DFT results

formula & system & method & remark & result \\
\hline
amorphous TiO$_2$ with 4.1 OH/nm² & inhibitor layer of acetic acid (bound by AcOH + OH* → C2H3O2* + H2O), 1.46 nm² supercell & r2SCAN+rVV10 & this method missed its lab check on layers' densities and losses; one patch of a glass that a learned potential made & saturation coverage θ$_{sat}$ (filled until no sites remain or further molecules gain over 1.0 eV less than the first) 4.1 molecules per nm² \\
amorphous Al$_2$O$_3$ with 7.2 OH/nm² & inhibitor layer of benzenethiol (bound by PhSH + OH* → C6H5S* + H2O), 1.11 nm² supercell & optB88-vdW//r2SCAN+rVV10 & r2SCAN+rVV10 missed its lab check on layers' densities and losses; one patch of a glass that a learned potential made; the full layer is unfavourable at 200 °C and 100 Pa; the slab has a lower form & saturation coverage θ$_{sat}$ (filled until no sites remain or further molecules gain over 0.6 eV less than the first) 3.6 molecules per nm² \\
clean Cu(111) surface & inhibitor layer of phenylphosphonic acid (bound by PhPO3H2 → PC6H6O3* + ½ H2), 1.48 nm² supercell & rev-vdW-DF2//r2SCAN+rVV10 & r2SCAN+rVV10 missed its lab check on layers' densities and losses & saturation coverage θ$_{sat}$ (filled until no sites remain or further molecules gain over 1.2 eV less than the first) 4.7 molecules per nm² \\
clean Ru(0001) surface & inhibitor layer of phenol (bound by phenol → C6H5O* + ½ H2), 1.57 nm² supercell & r2SCAN+rVV10 & this method missed its lab check on layers' densities and losses & saturation coverage θ$_{sat}$ (filled until no sites remain or further molecules gain over 2.0 eV less than the first) 2.5 molecules per nm² \\
methyl-terminated amorphous SiO$_2$ with residual OH (2.8 Si-CH$_3$ and 1.4 OH per nm²), a model of SiOCH & inhibitor layer of isopropanol (bound by iPrOH + OH* → C3H7O* + H2O), 1.45 nm² supercell & optB88-vdW//r2SCAN+rVV10 & r2SCAN+rVV10 missed its lab check on layers' densities and losses; another form might fill its gaps; one patch of a glass that a learned potential made; the slab may have a lower form; this layer may not form & saturation coverage θ$_{sat}$ (filled until no sites remain or further molecules gain over 0.5 eV less than the first) 0.7 molecules per nm² \\
bare Mo(110) & inhibitor layer of octylphosphonic acid (bound by OctPO3H2 → PC8H18O3* + ½ H2), 1.54 nm² cell & optB88-vdW//r2SCAN+rVV10 & r2SCAN+rVV10 missed its lab check on layers' densities and losses & saturation coverage θ$_{sat}$ (filled until no sites remain or further molecules gain over 2.0 eV less than the first) 5.9 molecules per nm² \\
β-Si3N4(0001) with 6.0 OH and 6.0 NH per nm² & inhibitor layer of (dimethylamino)trimethylsilane (bound by SiMe3(NMe2) + H* → SiC3H9* + C2H7N), 1.50 nm² cell & optB88-vdW//r2SCAN+rVV10 & r2SCAN+rVV10 missed its lab check on layers' densities and losses; the slab has a lower form & saturation coverage θ$_{sat}$ (filled until no sites remain or further molecules gain over 0.5 eV less than the first) 2.0 molecules per nm² \\
pristine TiN(100) & inhibitor layer of HCOOH (bound by HCOOH → CHO2* + ½ H2), 1.78 nm² supercell & r2SCAN+rVV10 & this method missed its lab check on layers' densities and losses; its electronic state is in doubt & saturation coverage θ$_{sat}$ (filled until no sites remain or further molecules gain over 1.5 eV less than the first) 5.6 molecules per nm² \\
amorphous HfO2 with 6.7 OH per nm² & inhibitor layer of pentanenitrile (bound by BuCN + H* → C5H10N*), 1.19 nm² cell & HSE06-D3(BJ)//r2SCAN+rVV10 & r2SCAN+rVV10 missed its lab check on layers' densities and losses; one patch of a glass that a learned potential made; this layer may not form & saturation coverage θ$_{sat}$ (filled until no sites remain or further molecules gain over 0.5 eV less than the first) 3.3 molecules per nm² \\
bare W(110) & inhibitor layer of hexamethyldisilazane (bound by SiMe3(NHSiMe3) → Si2C6H18N* + ½ H2), 1.48 nm² cell & optB88-vdW//r2SCAN+rVV10 & r2SCAN+rVV10 missed its lab check on layers' densities and losses; a molecule has in effect broken & saturation coverage θ$_{sat}$ (filled until no sites remain or further molecules gain over 0.9 eV less than the first) 2.0 molecules per nm² \\
dimerized Si(100)-(2×1) slab bearing one NH$_2$ per dimer along one side of the row and one H per dimer along the other & inhibitor layer of butanethiol (bound by BuSH + NH2* → C4H9S* + NH3), 1.18 nm² supercell & optB88-vdW//r2SCAN+rVV10 & r2SCAN+rVV10 missed its lab check on layers' densities and losses; this layer may not form & saturation coverage θ$_{sat}$ (filled until no sites remain or further molecules gain over 0.5 eV less than the first) 3.4 molecules per nm² \\
amorphous MoO$_3$ with 4.1 OH/nm² (model of the native oxide on Mo) & inhibitor layer of trimethoxy(propyl)silane (bound by Si(nPr)(OMe)3 → SiC5H13O2* + CH3O*), 1.46 nm² supercell & r2SCAN+rVV10 & this method missed its lab check on layers' densities and losses; not fully relaxed; one patch of a glass that a learned potential made; the reference surface relaxed to a lower form & saturation coverage θ$_{sat}$ (filled until no sites remain or further molecules gain over 0.5 eV less than the first) 1.4 molecules per nm² \\